Calculated properties

## amorphous Hf<sub>41</sub>Si<sub>11</sub>N<sub>48</sub> with one added Pd atom, relaxed from the largest voids, mean over sites
DFT-r2SCAN results
remark: not checked against measurements; a learned potential made the glass
solution energy (against bulk Pd): -0.51 eV

## Ti2N (space group P42/mnm), Hf on Ti's site, rich limits set by the pure elements or spontaneous vacancies, ignoring other compounds
optB86b-vdW on r²SCAN geometries results
remark: not checked against measurements
solution energy (Ti-rich, Hf from bulk Hf): 0.47 eV
solution energy (N-rich, Hf from bulk Hf): -1.71 eV